compound; space group; functional; remark; mixing energy relative to Ba3MgO and Ba3PbO in the Pm-3m structure [meV per atom]
Ba6MgPbO2; Fm-3m; r2SCAN; doubtful; 28.09